DFT results

formula, space group, case, method, remark, result
CaAu2In2, P-1, "Cd substituting for In (5-fold site), 1 in 12", DFT (PBEsol), -, substitution energy 0.2 eV
V2WFe(110) slab, "Fm-3m, #225", 4.2 Å thick, DFT-LDA, doubtful: it includes the strain energy of another functional's geometry, specific surface energy 3.3 J m-2
ordered Ge0.75Si0.25(010) slab, "P21/m, #11", 11.8 Å film with H-terminated surfaces, MACE-MPA-0 (machine-learned potential), -, surface formation energy with respect to the bulk and H2 molecules 0.252 J m-2
NaMnSi2O6(001) slab, "C2/c, #15", 10.4 Å thick, DFT (PBEsol), -, work function Φ 6.2 eV
ordered Cd0.8Zn0.2Se, "R3m, #160", -, DFT (PBEsol), -, single-crystal elastic constant C13 38.10 GPa; single-crystal elastic constant C33 90.46 GPa; single-crystal elastic constant C44 14.59 GPa; Poisson's ratio ν_H in the Hill approximation 0.358; longitudinal wave velocity of the polycrystalline aggregate 3.683 km s⁻¹; polycrystalline shear wave velocity 1.732 km s⁻¹
Ni2Si(010) slab, "Pmmn, #59", 3.8 Å thick, MGGAC, -, DOS near E_F (about ±0.2 eV) 0.948 states/eV per atom
MnVB6, "Cm, #8", -, HSEsol, -, mean atomic volume 7 Å3/atom
NbCoAl, "Pnma, #62", -, DFT (PBEsol), -, mean atomic volume 14 Å3/atom
Rh3Si(101) slab, "I4/mcm, #140", 8.6 Å thick, r²SCAN+SOC, -, work function Φ 4.9 eV
CaLaPdCu, "Pm, #6", -, r2SCAN meta-GGA, -, calculated band gap E_g 0.0 eV
Cu7Al3(110) slab, "C2/m, #12", 14.3 Å thick, DFT (PBEsol), -, average distance from each atom to its closest neighbor 2.477 Å; geometric slab thickness excluding atomic radii 13.16 Å; minimum atomic pair distance r_min 2.388 Å
WPt2Ge3, "Pmc21, #26", "neutral point defect Va_Ge (next to 2 Ge, 5 Pt and 1 W), 24-atom simulation cell, with respect to the elemental phases", r2SCAN meta-GGA, -, E_f 2.3 eV
LiLa2FeO6, R-3, "Sc substituting for La, 1 in 8", r²SCAN+rVV10, not the ground state, calculated maximum bandgap in the neighbourhood of the Fermi energy 1.260 eV; calculated E_LUMO − E_HOMO 1.260 eV
Pt2Ni2Cu3Ru, "I4mm, #107", -, r²SCAN-L, -, DOS near E_F (about ±0.4 eV) 1.248 states/eV per atom; spin polarization ratio near the Fermi energy -23.49 %; largest local magnetic moment (spin contribution) 0.451 μB
TaNb2Mo3(010) slab, "Amm2, #38", 9.6 Å thick, r²SCAN+SOC, doubtful: it includes the strain energy of another functional's geometry, specific surface energy 3.3 J m-2
Bi2Sb2Ga2Te9, "C2/m, #12", "2D form, 1L nanosheet", HISS, -, calculated band gap E_g 0.8 eV
Ti6Al2N, "Fm-3m, #225", "point defect Zr_Ti, 1 in every 24 substituted", HSE06 hybrid DFT, "doubtful: the cells may differ in a second way, such as a distortion that only some of them made, so their differences needn't come from the stated change", substitution energy 0.0 eV
IrCo2Ni3Si6, Pmm2, "neutral Ir vacancy, 48-atom cell", r2SCAN meta-GGA, -, DOS near E_F (about ±0.4 eV) 0.274 states/eV per atom; spin polarization ratio near the Fermi energy -20.56 %; total spin moment m_s of the cell 4.351 μB; largest local magnetic moment (spin contribution) 0.633 μB
Li8Pb3, C2/m, "(110) surface, 8.1 Å film", HISS, -, DOS near E_F (about ±0.2 eV) 0.354 states/eV per atom
Pd4SeS3, P-1, -, HSE06 hybrid DFT, -, calculated band gap E_g 0.6 eV
Fr3LuF6, "I4/m, #87", "neutral point defect Va_F (4-fold site), supercell size: 30 atoms", r²SCANh, -, calculated maximum bandgap in the neighbourhood of the Fermi energy 4.998 eV; calculated E_LUMO − E_HOMO 0.898 eV; total spin moment m_s of the cell 1 μB; largest local magnetic moment (spin contribution) 0.038 μB
Ca2Ir2InSn3(010) slab, "Cm, #8", 6.5 Å thick, DFT (PBEsol), -, specific surface energy 1.2 J m-2
In7Al, Fm-3m, -, HSE12s, doubtful, DOS near E_F (about ±0.4 eV) 0.536 states/eV per atom
Sc2In3GaN6, C2/m, -, r²SCAN+SOC, doubtful: it includes the strain energy of another functional's geometry, ΔE_f -0.7 eV/atom
Mo4S5Se2Te, "Pm, #6", "2D form, 1L nanosheet", r²SCAN+D3(BJ), -, electron effective mass m* 0.51 m_0
MgY2HfO6(010) slab, "P21/c, #14", 5.7 Å thick, HISS, -, E_vac − E_VBM 7.0 eV
Cu4GaTe5(11-20) slab, "R3m, #160", 8.3 Å thick, r2SCAN meta-GGA, -, work function Φ 5.1 eV
FeSi-type RuSi, P213, "Os substituting for Ru, 1 in 16", r2SCAN meta-GGA, -, lattice parameter a 4.709 Å; average distance from the impurity site to the 13 nearest atoms 2.700 Å; atomic volume change ΔΩ/Ω_0 0.208 %
Ga5AlPSb5, "P1, #1", "neutral point defect P_Ga (site 3 of 5), 24-atom simulation cell, with respect to the elemental phases", PET-OMat-S (machine-learned potential), -, E_f 1.7 eV
ZrPt5Zn4, P4/mmm, -, DFT (PBEsol), without LO-TO splitting, highest Γ-point phonon frequency 220 cm-1
Na2GaAlO4, "I-4, #82", -, HSE06 hybrid DFT, -, electron effective mass m* 0.40 m_0
MgCd2HgTe4, "Amm2, #38", "neutral point defect Va_Te (next to 2 Cd and 2 Mg), 32-atom simulation cell, with respect to the elemental phases", PET-OMAD-S (machine-learned potential), -, E_f 2.7 eV